{"formula": "A15 InNb3", "case": "+0.5% (110) biaxial strain", "observed": "unstrained InNb3 (Pm-3n): band gap = 0 eV (a metal, no gap)", "xc": "HSE06", "calculated E_gap [eV]": 0.00}
{"formula": "monoclinic AgBiZn", "sg": "C2/m, No. 12", "xc": "WC", "calculated E_gap [eV]": 0.00}
{"formula": "Mg2SSe", "sg": "R-3m", "case": "-0.5% biaxial strain in the (0001) plane", "xc": "HSE06", "calculated E_gap [eV]": 2.86}
{"formula": "tetragonal lithium aluminum telluride", "sg": "I4/mcm, No. 140", "xc": "r2SCAN", "calculated E_gap [eV]": 1.62}
{"formula": "orthorhombic O3Sr2Zn", "sg": "Pnma, No. 62", "case": "-1% (100) biaxial strain", "xc": "BLYP", "calculated E_gap [eV]": 2.93}
{"formula": "Rb4SiCN4", "sg": "C2/m", "xc": "r2SCAN+SOC", "calculated E_gap [eV]": 1.48}
{"formula": "monoclinic Bi3Cs3SSe3Te2", "sg": "Cm, No. 8", "xc": "TASK", "calculated E_gap [eV]": 1.90}
{"formula": "TiAl3-type Ni3Ta", "case": "-2.4% (001) biaxial strain", "xc": "r2SCAN", "calculated E_gap [eV]": 0.00}
{"formula": "rhombohedral Mo2O6TiV", "sg": "R3, No. 146", "case": "+3.6% (0001) biaxial strain", "xc": "GAM", "calculated E_gap [eV]": 0.00}
{"formula": "K4LiI5", "sg": "R-3m", "xc": "HISS+SOC", "calculated E_gap [eV]": 4.85}
{"formula": "tetragonal BIn2P3", "sg": "I-4m2, No. 119", "xc": "r2SCAN", "calculated E_gap [eV]": 0.55}
{"formula": "rhombohedral ordered In0.4Al0.6P0.8As0.2", "sg": "R3m, No. 160", "xc": "r2SCAN", "calculated E_gap [eV]": 1.03}